DFT results

Crystal; Space group; System; Theory; Remark; Result
Sc₂In₃AlN₆; Pm; [100] axis strained by +2%, remaining dimensions unchanged; GGA-PBEsol; -; "strain energy 4.717 meV atom⁻¹; uniaxial stress (tension positive) 6.751 GPa"
PbAl₂S₄; Cccm; (001)-plane biaxial strain: -2%; PET-OMat-S (machine-learned potential); -; "strain energy 5.262 meV atom⁻¹; average in-plane normal stress (+ tensile, − compressive) -1.827 GPa"
Sc₅InN₆; Cmmm; -3% biaxial strain in (001), no Poisson relaxation; MACE-MPA-0 (machine-learned potential); -; "strain energy 34.85 meV atom⁻¹; average in-plane normal stress (+ tensile, − compressive) -17.59 GPa"
InAlO₃; R32; +1.6% biaxial strain in (11-20), no Poisson relaxation; MACE-MPA-0 (machine-learned potential); -; "strain energy 6.703 meV atom⁻¹; average in-plane normal stress (+ tensile, − compressive) 6.056 GPa"
TiTa₃Co₈; P3m1; [0001] axis strained by +1.5%, remaining dimensions unchanged; EAM (force field); -; "strain energy 2.543 meV atom⁻¹; uniaxial stress (tension positive) 4.099 GPa"
Ba₂SnTiO₆; P4/mmm; (110)-plane biaxial strain: +1%; PET-OMat-S (machine-learned potential); -; "strain energy 2.622 meV atom⁻¹; average in-plane normal stress (+ tensile, − compressive) 2.967 GPa"
SnSi₃Ge₄; Amm2; (010)-plane biaxial strain: -1%; DFT-LDA; -; "strain energy 2.371 meV atom⁻¹; average in-plane normal stress (+ tensile, − compressive) -1.648 GPa"
Mg3ZnO4; R-3m; -0.5% uniaxial strain along [11-20]; PBE+D3(BJ); -; "strain energy 0.241 meV atom⁻¹; uniaxial stress (tension positive) -1.433 GPa"
Cd₂TiSnO₆; R3; (0001)-plane biaxial strain: -1.6%; PET-MAD-S 1.6 (machine-learned potential); -; "strain energy 6.770 meV atom⁻¹; average in-plane normal stress (+ tensile, − compressive) -5.470 GPa"
Cu2O; Pn-3m; +2.4% biaxial strain in the (110) plane, other dimensions held; rigid-ion Morse (force field); -; "strain energy 9.986 meV atom⁻¹; average in-plane normal stress (+ tensile, − compressive) 4.818 GPa"
awaruite (Ni₃Fe); -; -4.5% biaxial strain in (001), no Poisson relaxation; MEAM (force field); -; "strain energy 68.24 meV atom⁻¹; average in-plane normal stress (+ tensile, − compressive) -24.25 GPa"
Al₃As₂Sb; Imm2; +1.6% uniaxial strain parallel to [100]; DFT-LDA; -; "strain energy 1.919 meV atom⁻¹; uniaxial stress (tension positive) 1.576 GPa"
In₂AlPAs₂; Imm2; shear strain of +4.5% between the [010] and [001] directions; PET-OMat-S (machine-learned potential); -; "strain energy 6.910 meV atom⁻¹; shearing stress 1.873 GPa"
LuInTa₂O₈; P2; (001)-plane biaxial strain: +1.5%; GGA-PBEsol; -; "strain energy 4.160 meV atom⁻¹; average in-plane normal stress (+ tensile, − compressive) 3.878 GPa"
cubic perovskite cesium tin iodide; -; [001] axis strained by +2%, remaining dimensions unchanged; r2SCAN meta-GGA; doubtful; strain energy 2.260 meV atom⁻¹
GeSi₃O₈; Immm; -3% uniaxial strain parallel to [010]; rigid-ion Morse (force field); -; "strain energy 9.423 meV atom⁻¹; uniaxial stress (tension positive) -12.06 GPa"
Cd₃HgTe₄; Cm; +2% biaxial strain in (100), no Poisson relaxation; Stillinger-Weber (force field); -; "strain energy 8.163 meV atom⁻¹; average in-plane normal stress (+ tensile, − compressive) 1.865 GPa"
Mo₄Se₇S; -; nanosheet, +2% equibiaxial in-plane strain; Stillinger-Weber (force field); -; "strain energy 9.856 meV atom⁻¹; mean in-plane stress (σ_xx + σ_yy)/2 (negative in compression) 2.420 N/m"
AgO₄I; I-42m; (001)-plane biaxial strain: +2.4%; PBE+D3(BJ); -; "strain energy 3.381 meV atom⁻¹; average in-plane normal stress (+ tensile, − compressive) 1.356 GPa"
RuCoPtSi6; Imm2; -1% biaxial strain in the (100) plane; CHGNet 0.3.0 (machine-learned potential); doubtful: it relaxed to a cell whose proportions differ from the given one's by over 8%; "strain energy 1.255 meV atom⁻¹; average in-plane normal stress (+ tensile, − compressive) -1.176 GPa"
TaNbMo₂S₈; Imm2; (010)-plane biaxial strain: +2%; rev-vdW-DF2; -; "strain energy 12.03 meV atom⁻¹; average in-plane normal stress (+ tensile, − compressive) 5.043 GPa"
Ni4As3Bi; Pmm2; -1.5% uniaxial strain along [100], other dimensions held; MACE-MPA-0 (machine-learned potential); -; "strain energy 2.231 meV atom⁻¹; uniaxial stress (tension positive) -3.066 GPa"
LiBiTi₂O₆; R3; (0001)-plane biaxial strain: -1%; GGA-PBEsol; -; "strain energy 1.934 meV atom⁻¹; average in-plane normal stress (+ tensile, − compressive) -2.790 GPa"
SnGeSi₄O₁₂; C2; -2.4% biaxial strain in (001), no Poisson relaxation; MS2; doubtful: it includes the strain energy of another functional's geometry; strain energy 4.290 meV atom⁻¹
zinc-blende gallium nitride; -; +2.25% uniaxial strain parallel to [111]; GFN1-xTB (tight binding); -; "strain energy 3.357 meV atom⁻¹; uniaxial stress (tension positive) 3.679 GPa"
CdHgSe₂; P3m1; -1.2% uniaxial strain parallel to [1-100]; PET-OMAD-S (machine-learned potential); -; "strain energy 0.445 meV atom⁻¹; uniaxial stress (tension positive) -0.426 GPa"
monoclinic Nb6C5; C2/m; +1.5% biaxial strain in the (010) plane; PET-OMat-S (machine-learned potential); -; "strain energy 7.815 meV atom⁻¹; average in-plane normal stress (+ tensile, − compressive) 6.556 GPa"
brookite (titanium dioxide); -; -1.5% uniaxial strain parallel to [010]; PET-OMAD-S+D3(BJ) (machine-learned potential); -; "strain energy 1.139 meV atom⁻¹; uniaxial stress (tension positive) -2.230 GPa"
AlB2-type vanadium diboride; P6/mmm; (0001)-plane biaxial strain: -3%; MACE-MPA-0 (machine-learned potential); -; "strain energy 33.73 meV atom⁻¹; average in-plane normal stress (+ tensile, − compressive) -24.29 GPa"
chalcopyrite silver gallium selenide; I-42d; (001)-plane biaxial strain: -3.6%; GGA-PBE; -; "strain energy 11.96 meV atom⁻¹; average in-plane normal stress (+ tensile, − compressive) -2.060 GPa"
In₂Al₄N₅P; P3m1; (0001)-plane biaxial strain: -1%; PET-MAD-S 1.6 (machine-learned potential); -; "strain energy 2.373 meV atom⁻¹; average in-plane normal stress (+ tensile, − compressive) -2.872 GPa"
Mg4SSe3; Pm; -3.6% uniaxial strain along [001], other dimensions held; GGA-PBEsol; -; "strain energy 7.656 meV atom⁻¹; uniaxial stress (tension positive) -2.676 GPa"